Within HSE06 on r2SCAN geometries, an O atom (bonded to 2 In and 2 Zn; 2.76 Å from the defect) at an O vacancy holding one H (charge +1; as H on metal; the missing O was bonded to 2 In, 1 Ga and 1 Zn; nearest metals In at 2.1 Å, Zn at 2.2 Å, Ga at 2.2 Å, In at 2.8 Å and Ga at 3.3 Å) in amorphous InGaZnO4 (cooled at 3 K/ps) (remark: such values missed their lab check; a learned potential made the glass; includes a lasting rearrangement of the glass) is found to have a ¹⁷O quadrupole coupling C_Q (eQV_zz/h) of 3.93 MHz.